DFT results

At the DD-PBE0 + transition-state theory with r2SCAN prefactors level, interstitial H in amorphous InGaZnO4 of low density (5.24 g/cm³) (168-atom sample no. 2) (remark: a learned potential made the glass; the activation energy is too high, to judge by measurements) shows a log10(D [cm²/s]) (q = +1, T = 100 °C) of -16.1, a log10(D [cm²/s]) (q = +1, T = 200 °C) of -13.3, a log10(D [cm²/s]) (q = +1, T = 300 °C) of -11.5 and a log10(D [cm²/s]) (q = +1, T = 400 °C) of -10.1.